Relaxed structures from a DFT study of B on N's site at the perfect screw dislocation in BN (F-43m)

They can include metastable forms and reference structures, such as a clean host or a free molecule. Learned potentials proposed many of the starting structures, and made any amorphous part.

The defect in the dipole's cell (B289N287), relaxed in r2SCAN:
576
Lattice="13.5706 -12.5353 1.2763 13.1723 12.5353 -1.2763 0 0 10.2107" pbc="T T T"
N 7.882 5.985 -0.607
B 9.375 6.489 -0.48
N 9.376 8.032 -0.464
N 10.878 3.885 -0.353
N 16.781 6.034 -0.353
B 18.26 6.564 -0.427
N 15.316 3.933 -0.268
B 12.352 4.42 -0.31
B 16.783 4.474 -0.32
N 12.345 5.984 -0.337
B 13.818 6.522 -0.311
N 13.811 8.085 -0.288
B 10.849 8.571 -0.349
B 15.281 8.624 -0.28
N 10.844 10.13 -0.27
N 13.874 1.825 -0.15
B 15.328 2.368 -0.183
N 15.263 10.19 -0.202
B 12.303 10.678 -0.179
N 12.476 -0.289 0.034
N 16.869 -0.236 0.041
B 9.507 0.195 0.011
B 25.124 0.227 0.006
B 2.741 0.285 0.02
B 13.916 0.256 -0.011
B 16.924 -1.812 0.201
N 8.152 -0.384 0.247
B 7.048 0.388 0.243
N 2.707 1.852 0.165
B 4.158 2.398 0.249
N 11.048 -2.397 0.254
B 21.484 -0.383 0.294
N 4.158 3.951 0.338
N 19.903 -2.403 0.447
N 9.574 -4.479 0.456
B 19.923 -3.935 0.502
B 8.084 -1.856 0.482
N 7.129 1.864 0.505
B 22.006 2.382 0.518
N 22.01 3.923 0.52
B 5.636 4.473 0.456
B 7.128 6.529 0.6
B 21.404 -1.956 0.676
B 6.574 -3.893 0.768
N 6.571 -2.332 0.815
N 20.464 1.967 0.836
B 8.649 2.331 0.792
N 8.64 3.891 0.763
B 19.001 4.498 0.836
N 10.121 5.968 0.842
N 19.007 6.043 0.805
N 5.085 -4.413 0.867
B 20.345 0.5 0.884
N 17.527 3.961 0.947
B 10.129 4.409 0.865
B 11.599 6.5 0.917
B 16.037 6.548 0.945
N 11.594 8.061 0.94
B 17.526 2.404 1.04
N 13.102 3.907 1
B 14.57 4.447 0.997
N 14.563 6.01 0.967
N 16.03 8.111 0.965
B 13.064 8.599 0.998
B 3.55 -1.805 1.081
N 11.662 1.798 1.082
N 16.076 1.854 1.118
B 13.119 2.34 1.083
N 13.049 10.163 1.075
B 14.507 10.706 1.116
N 25.857 -0.289 1.241
B 22.869 0.281 1.212
N 10.291 -0.318 1.345
N 14.67 -0.261 1.307
N 3.496 -0.233 1.251
B 11.718 0.226 1.268
B 0.55 0.257 1.29
B 4.921 0.324 1.331
B 16.11 0.285 1.266
B 14.708 -1.829 1.436
N 19.089 -0.193 1.353
N 11.873 -10.73 1.47
B 13.324 -10.19 1.471
N 13.253 -2.371 1.472
B 10.299 -1.876 1.528
N 4.905 1.879 1.523
N 13.304 -8.623 1.554
B 14.77 -8.088 1.559
N 14.763 -6.525 1.587
B 11.801 -6.027 1.634
B 16.236 -5.992 1.61
N 11.797 -4.47 1.606
N 16.229 -4.428 1.589
B 13.266 -3.934 1.551
B 17.704 -3.901 1.628
N 17.689 -2.325 1.551
B 19.17 -1.802 1.581
N 22.808 1.827 1.605
B 10.331 -8.107 1.691
N 10.322 -6.552 1.71
N 8.837 -2.415 1.704
B 6.366 2.41 1.706
N 19.208 -6.514 1.755
B 8.829 -3.944 1.776
N 6.387 3.945 1.781
N 20.694 -4.454 1.865
B 7.884 4.438 1.95
B 21.247 4.464 1.894
N 7.883 5.993 1.944
B 7.326 -5.987 1.956
N 7.329 -4.436 1.961
B 22.188 -3.946 2.03
N 22.181 -2.401 2.074
B 19.726 2.451 2.149
N 19.746 3.982 2.075
B 9.372 6.505 2.066
B 18.26 6.566 2.129
N 9.368 8.06 2.082
B 4.334 -3.892 2.202
B 5.786 -1.791 2.249
N 9.428 1.779 2.229
N 10.878 3.886 2.199
B 12.353 4.421 2.243
B 16.783 4.476 2.234
N 12.345 5.985 2.215
N 16.781 6.035 2.201
B 13.818 6.523 2.242
B 10.843 8.587 2.198
N 4.316 -2.323 2.28
B 23.644 -1.863 2.263
N 18.27 1.893 2.323
B 10.896 2.317 2.282
N 15.316 3.934 2.286
N 13.811 8.086 2.264
B 15.281 8.624 2.273
N 10.833 10.147 2.276
N 15.262 10.191 2.35
N 23.633 -0.299 2.44
N 13.874 1.825 2.403
B 15.328 2.37 2.37
B 12.292 10.684 2.368
N 1.299 -0.26 2.526
N 5.696 -0.204 2.531
B 25.078 0.234 2.544
B 13.916 0.256 2.542
B 18.289 0.332 2.516
N 12.476 -0.289 2.587
N 16.865 -0.231 2.588
B 9.507 0.196 2.564
B 2.74 0.286 2.574
N 14.076 -10.709 2.705
B 15.529 -10.166 2.741
B 12.503 -1.854 2.725
B 16.923 -1.805 2.749
N 2.707 1.853 2.718
B 11.1 -10.194 2.825
N 15.516 -8.602 2.825
N 14.013 -4.448 2.839
B 15.482 -3.912 2.832
N 11.048 -2.397 2.807
N 15.464 -2.345 2.755
N 8.152 -0.383 2.8
B 7.048 0.389 2.795
B 4.158 2.399 2.802
N 11.083 -8.631 2.906
B 12.555 -8.104 2.863
B 16.984 -8.065 2.879
N 12.547 -6.544 2.888
N 16.982 -6.507 2.909
B 14.019 -6.01 2.863
B 11.052 -3.951 2.894
N 4.159 3.953 2.891
B 9.574 -6.024 3.035
B 18.462 -5.982 2.983
N 9.575 -4.478 3.01
N 18.457 -4.421 2.963
N 19.937 -2.337 3.006
B 8.084 -1.855 3.035
B 22.013 2.355 3.048
B 5.637 4.476 3.008
B 19.943 -3.903 3.057
N 7.13 1.865 3.057
N 22.007 3.911 3.074
N 8.08 -6.524 3.165
B 7.13 6.535 3.151
B 6.574 -3.893 3.322
B 21.437 -1.85 3.293
N 20.491 1.888 3.347
B 8.649 2.332 3.344
N 8.64 3.893 3.314
N 5.085 -4.412 3.421
N 6.571 -2.331 3.369
B 10.128 4.412 3.414
B 19.003 4.494 3.389
N 10.12 5.974 3.389
N 19.007 6.042 3.362
N 21.506 -0.368 3.488
N 17.527 3.962 3.503
B 14.57 4.447 3.55
N 14.564 6.01 3.52
B 11.599 6.504 3.466
B 16.037 6.548 3.498
N 11.593 8.066 3.489
N 16.03 8.111 3.518
B 13.063 8.602 3.547
B 3.549 -1.805 3.634
B 20.398 0.408 3.559
N 11.662 1.798 3.634
B 13.12 2.34 3.636
B 17.527 2.405 3.593
N 13.102 3.907 3.553
N 13.048 10.166 3.624
N 16.077 1.855 3.673
B 14.506 10.707 3.666
N 25.834 -0.285 3.784
N 3.496 -0.233 3.803
B 11.718 0.225 3.821
B 22.865 0.206 3.782
B 0.539 0.258 3.838
B 16.111 0.286 3.816
N 10.291 -0.318 3.898
N 14.671 -0.261 3.86
N 19.066 -0.2 3.868
B 4.921 0.324 3.883
N 11.859 -10.729 4.02
B 13.318 -10.191 4.022
N 13.253 -2.371 4.025
B 14.709 -1.829 3.989
N 13.301 -8.625 4.106
B 14.77 -8.088 4.112
N 14.764 -6.525 4.139
N 16.232 -4.426 4.141
B 13.266 -3.934 4.104
N 17.69 -2.325 4.105
B 10.299 -1.876 4.081
B 19.158 -1.791 4.132
N 22.794 1.785 4.149
N 4.905 1.879 4.075
B 10.327 -8.112 4.244
B 11.8 -6.028 4.187
B 16.237 -5.99 4.163
N 11.797 -4.471 4.159
B 17.708 -3.896 4.182
N 10.32 -6.555 4.264
N 19.211 -6.508 4.307
B 8.828 -3.945 4.33
N 8.837 -2.415 4.257
B 6.365 2.41 4.258
N 6.387 3.945 4.333
N 20.699 -4.442 4.418
B 21.251 4.449 4.442
B 7.326 -5.988 4.512
N 7.328 -4.436 4.515
B 7.884 4.438 4.501
N 7.884 5.993 4.495
B 22.193 -3.941 4.591
N 19.755 3.955 4.619
B 9.374 6.5 4.617
N 9.374 8.052 4.635
N 22.197 -2.401 4.657
B 19.735 2.418 4.697
N 10.879 3.885 4.749
B 18.261 6.562 4.682
B 4.334 -3.892 4.755
N 4.316 -2.323 4.833
B 23.659 -1.871 4.833
B 5.786 -1.791 4.802
N 9.428 1.778 4.78
B 10.896 2.316 4.833
N 15.316 3.934 4.839
B 12.353 4.421 4.794
B 16.784 4.474 4.788
N 12.345 5.985 4.766
N 16.781 6.033 4.755
B 13.818 6.523 4.793
N 13.811 8.087 4.815
B 10.85 8.581 4.752
B 15.281 8.625 4.825
N 10.846 10.14 4.835
N 18.277 1.883 4.875
B 15.33 2.369 4.924
N 15.263 10.191 4.901
B 12.302 10.681 4.922
N 23.642 -0.313 5.018
N 13.875 1.825 4.956
N 1.296 -0.26 5.074
N 12.476 -0.289 5.14
N 5.696 -0.205 5.083
N 16.869 -0.234 5.14
B 9.507 0.195 5.117
B 25.078 0.229 5.102
B 2.739 0.286 5.124
B 13.917 0.256 5.095
B 18.294 0.326 5.067
N 14.071 -10.709 5.256
B 15.527 -10.167 5.293
N 15.465 -2.346 5.308
B 12.503 -1.855 5.278
B 16.924 -1.806 5.304
B 7.048 0.388 5.347
N 2.706 1.852 5.269
B 11.09 -10.213 5.374
N 15.515 -8.603 5.377
B 12.551 -8.111 5.415
B 16.984 -8.065 5.431
N 12.544 -6.548 5.441
B 14.018 -6.012 5.416
N 14.012 -4.449 5.391
B 11.051 -3.953 5.447
B 15.483 -3.912 5.385
N 11.048 -2.398 5.36
N 8.152 -0.384 5.353
B 4.158 2.398 5.353
N 4.158 3.952 5.443
N 11.075 -8.643 5.459
N 16.983 -6.506 5.461
B 18.463 -5.981 5.536
N 18.46 -4.42 5.516
B 9.572 -6.028 5.588
N 9.574 -4.481 5.563
B 19.947 -3.901 5.613
N 19.946 -2.335 5.569
B 8.084 -1.856 5.588
N 7.129 1.864 5.609
B 22.015 2.336 5.602
N 22.009 3.898 5.627
B 5.637 4.474 5.561
N 8.08 -6.533 5.718
B 7.13 6.529 5.704
B 6.573 -3.894 5.875
N 6.571 -2.332 5.921
B 21.452 -1.859 5.895
N 20.5 1.867 5.904
B 8.649 2.33 5.896
N 8.64 3.89 5.866
B 19.008 4.477 5.941
N 10.123 5.963 5.939
N 19.01 6.031 5.912
N 5.085 -4.413 5.975
B 10.129 4.407 5.965
B 11.601 6.498 6.018
N 11.598 8.058 6.041
B 17.534 2.398 6.148
N 13.101 3.907 6.105
N 17.531 3.955 6.055
B 14.569 4.447 6.102
N 14.563 6.01 6.072
B 16.036 6.548 6.05
N 16.029 8.112 6.07
B 13.067 8.598 6.1
B 3.55 -1.805 6.186
N 21.517 -0.384 6.19
B 20.412 0.395 6.178
N 11.662 1.798 6.187
N 16.082 1.852 6.226
B 13.119 2.34 6.188
N 13.054 10.163 6.177
B 14.51 10.706 6.218
N 25.845 -0.287 6.337
N 14.673 -0.262 6.413
N 3.496 -0.233 6.354
N 19.069 -0.208 6.42
B 11.718 0.225 6.374
B 22.877 0.203 6.37
B 0.545 0.257 6.389
B 4.921 0.324 6.435
B 16.116 0.284 6.371
B 14.709 -1.83 6.542
N 10.291 -0.319 6.45
N 11.857 -10.734 6.573
B 13.316 -10.194 6.574
N 13.253 -2.372 6.577
B 10.299 -1.877 6.633
N 4.905 1.878 6.627
N 13.299 -8.627 6.658
B 14.768 -8.089 6.664
N 14.763 -6.526 6.692
B 11.799 -6.031 6.739
B 16.237 -5.991 6.716
N 11.796 -4.473 6.711
N 16.231 -4.428 6.694
B 13.265 -3.935 6.656
B 17.709 -3.898 6.735
N 17.692 -2.328 6.66
B 19.162 -1.794 6.691
N 22.802 1.78 6.707
B 10.325 -8.12 6.797
N 10.319 -6.56 6.816
N 8.836 -2.417 6.809
B 6.365 2.408 6.81
N 19.211 -6.511 6.859
B 8.828 -3.947 6.882
N 6.386 3.941 6.885
N 20.703 -4.45 6.972
B 21.252 4.441 6.995
N 7.883 5.982 7.047
B 7.327 -5.995 7.062
N 7.328 -4.44 7.067
B 22.205 -3.965 7.147
B 7.883 4.433 7.053
N 22.217 -2.427 7.218
N 19.76 3.942 7.175
B 9.378 6.483 7.167
B 18.261 6.561 7.231
N 9.382 8.018 7.181
B 4.334 -3.892 7.307
N 9.428 1.777 7.333
B 19.743 2.394 7.272
N 10.878 3.884 7.304
B 12.352 4.42 7.347
B 16.784 4.473 7.338
N 12.345 5.983 7.32
N 16.781 6.033 7.306
B 13.818 6.522 7.346
B 10.855 8.567 7.304
N 4.315 -2.323 7.385
B 23.678 -1.884 7.391
B 5.786 -1.792 7.354
N 18.284 1.873 7.434
B 10.896 2.316 7.386
N 15.316 3.933 7.391
N 13.811 8.086 7.369
B 15.281 8.624 7.378
N 10.856 10.126 7.387
N 13.875 1.824 7.508
B 15.329 2.368 7.475
N 15.263 10.191 7.455
B 12.311 10.677 7.475
N 1.302 -0.261 7.625
N 23.672 -0.315 7.578
N 5.696 -0.205 7.636
B 13.917 0.255 7.647
B 18.309 0.311 7.631
N 12.476 -0.289 7.693
N 16.873 -0.237 7.696
B 9.507 0.195 7.669
B 25.103 0.229 7.655
B 2.741 0.285 7.676
N 14.074 -10.71 7.807
B 15.528 -10.167 7.844
B 12.503 -1.855 7.83
N 2.707 1.852 7.821
B 11.095 -10.215 7.929
N 15.515 -8.604 7.929
N 14.011 -4.45 7.943
B 15.48 -3.914 7.937
N 11.048 -2.398 7.913
N 15.463 -2.348 7.86
B 16.923 -1.811 7.858
N 8.152 -0.384 7.905
B 7.048 0.388 7.9
B 4.157 2.397 7.906
N 11.076 -8.645 8.013
B 12.551 -8.112 7.968
B 16.983 -8.067 7.984
N 12.544 -6.549 7.993
N 16.981 -6.509 8.013
B 14.017 -6.013 7.968
B 11.051 -3.954 7.999
N 4.157 3.949 7.995
B 9.572 -6.031 8.14
B 18.462 -5.986 8.088
N 9.573 -4.482 8.115
N 18.459 -4.424 8.069
N 19.958 -2.34 8.128
B 8.084 -1.857 8.14
B 5.634 4.47 8.113
B 19.95 -3.912 8.168
N 7.129 1.863 8.162
B 22.02 2.333 8.169
N 22.01 3.898 8.182
N 8.081 -6.537 8.27
B 7.125 6.518 8.255
B 6.573 -3.895 8.426
B 8.649 2.33 8.449
N 8.64 3.889 8.42
N 5.085 -4.414 8.525
N 6.571 -2.333 8.473
B 21.492 -1.92 8.457
N 20.514 1.849 8.498
B 10.129 4.407 8.521
B 19.004 4.489 8.487
N 10.122 5.963 8.498
N 19.008 6.037 8.459
N 17.528 3.957 8.604
N 14.563 6.01 8.625
B 11.6 6.497 8.574
B 16.036 6.548 8.602
N 11.596 8.056 8.598
N 16.03 8.111 8.623
B 3.55 -1.805 8.739
N 11.661 1.798 8.74
B 13.119 2.34 8.741
B 17.53 2.399 8.697
N 13.101 3.906 8.658
B 14.569 4.446 8.654
B 13.066 8.597 8.655
N 13.053 10.162 8.734
N 16.079 1.852 8.776
B 14.509 10.706 8.774
N 21.615 -0.431 8.905
N 25.863 -0.289 8.888
N 3.497 -0.233 8.907
B 11.718 0.225 8.926
B 22.969 0.206 8.914
B 0.553 0.256 8.941
B 16.113 0.284 8.92
N 10.291 -0.318 9.003
N 14.672 -0.262 8.965
N 19.063 -0.229 8.984
B 4.921 0.324 8.988
B 20.44 0.385 8.993
N 11.868 -10.734 9.125
B 13.322 -10.193 9.127
N 13.253 -2.372 9.13
B 14.709 -1.83 9.094
N 13.301 -8.626 9.211
B 14.769 -8.089 9.216
N 14.762 -6.527 9.244
N 16.227 -4.432 9.245
B 13.265 -3.935 9.209
N 17.683 -2.338 9.208
B 10.299 -1.877 9.185
N 4.905 1.878 9.18
B 11.799 -6.031 9.292
B 16.234 -5.994 9.268
N 11.796 -4.472 9.264
B 17.701 -3.908 9.286
B 19.152 -1.825 9.253
N 22.83 1.786 9.255
B 10.327 -8.119 9.35
N 10.319 -6.559 9.369
N 19.206 -6.52 9.412
B 8.828 -3.946 9.434
N 8.837 -2.416 9.361
B 6.365 2.409 9.364
N 6.386 3.942 9.439
N 20.696 -4.474 9.521
B 21.252 4.459 9.543
B 7.327 -5.991 9.612
N 7.328 -4.438 9.618
B 7.883 4.434 9.608
B 22.21 -4.01 9.689
N 22.222 -2.521 9.733
N 19.75 3.976 9.718
B 19.729 2.458 9.808
B 4.334 -3.892 9.859
N 4.316 -2.323 9.938
B 23.682 -1.907 9.94
B 5.786 -1.791 9.907
N 9.428 1.778 9.887
B 10.896 2.316 9.94
N 18.274 1.886 9.978
N 23.724 -0.324 10.116
N 1.302 -0.261 10.182
N 5.696 -0.204 10.189
B 18.285 0.32 10.167
N 14.078 -10.709 10.361
B 15.529 -10.167 10.398
N 15.464 -2.347 10.414
B 12.503 -1.855 10.383
B 11.108 -10.207 10.483
N 15.515 -8.604 10.482
B 12.554 -8.108 10.521
B 16.981 -8.069 10.537
N 12.546 -6.546 10.546
B 14.018 -6.012 10.521
N 14.011 -4.449 10.496
B 15.48 -3.914 10.49
N 11.082 -8.639 10.566
N 16.977 -6.514 10.566
B 18.454 -5.994 10.641
N 18.443 -4.443 10.62
B 11.051 -3.952 10.551
B 9.574 -6.025 10.691
N 8.081 -6.527 10.82
